First-principles data

crystal  symmetry  case  functional  remark  result
diamond cubic Si  Fd-3m, #227  Nb_i, overall spin moment 1 μB when the defect charge is 0, 0 μB when it is -1  r2SCAN  such energies were too low in their lab check  vertical emission energy if radiative (electron capture at charge 0) 0.07 eV; vertical photoionization energy (electron release from charge -1) 0.19 eV; vertical emission energy if radiative (hole capture at charge -1) 0.58 eV; vertical photoionization energy (hole release from charge 0) 0.70 eV
3C-SiC  F-43m  Ni on Si's site, net spin 2 μB at charge 0 and 3 μB at charge -1  DD-r2SCAN  such values missed their lab check  vertical emission energy if radiative (electron capture at charge 0) 1.27 eV; vertical photoionization energy (electron release from charge -1) 1.81 eV; vertical emission energy if radiative (hole capture at charge -1) 0.79 eV; vertical photoionization energy (hole release from charge 0) 1.33 eV
baddeleyite-type HfO2  -  Zr_Hf-H_i complex, μ_tot(q = 0) = 1 μB, μ_tot(q = -1) = 0 μB, q = -1 in a metastable atomic configuration  DD-r2SCAN  one charge is never the lowest (negative U); a lower electronic state was found; the host also self-traps holes; such values missed their lab check  vertical emission energy if radiative (hole capture at charge -1) 5.26 eV
low quartz (SiO2)  -  Fe_Si, overall spin moment 5 μB when the defect charge is -1, 4 μB when it is -2  HISS  such values missed their lab check  vertical emission energy if radiative (electron capture at charge -1) 0.24 eV; vertical photoionization energy (electron release from charge -2) 2.76 eV; vertical emission energy if radiative (hole capture at charge -2) 6.22 eV; vertical photoionization energy (hole release from charge -1) 8.74 eV
β-Si3N4  P63/m, #176  V_N-V_Si complex, N site in a shell of 3 Si, mean radius 1.73 Å, charge states -2 and -3 with net moments of 1 μB and 0 μB respectively  HISS  one charge is never the lowest (negative U); such values missed their lab check  vertical emission energy if radiative (electron capture at charge -2) 2.67 eV; vertical photoionization energy (electron release from charge -3) 4.63 eV; vertical emission energy if radiative (hole capture at charge -3) 1.99 eV; vertical photoionization energy (hole release from charge -2) 3.96 eV
wurtzite GaN  P63mc  Ag on Ga's site, net spin 1 μB at charge -1 and 0 μB at charge -2, in a metastable form at charge -1  DD-r2SCAN  such values missed their lab check  vertical emission energy if radiative (electron capture at charge -1) 1.13 eV; vertical photoionization energy (electron release from charge -2) 2.06 eV; vertical emission energy if radiative (hole capture at charge -2) 1.64 eV; vertical photoionization energy (hole release from charge -1) 2.56 eV
HfZrO4  Pc  Mn on Hf's site, net spin 2 μB at charge +1 and 3 μB at charge 0  HISS  the spin is unsure; may be a broken-symmetry spin state; the host also self-traps holes; such values missed their lab check  vertical emission energy if radiative (hole capture at charge 0) 0.13 eV; vertical photoionization energy (hole release from charge +1) 2.72 eV
monoclinic ZrO2  P21/c, #14  Ru_Zr, overall spin moment 1 μB when the defect charge is -1, 0 μB when it is -2  HISS  such values missed their lab check  vertical emission energy if radiative (electron capture at charge -1) 0.60 eV; vertical photoionization energy (electron release from charge -2) 2.53 eV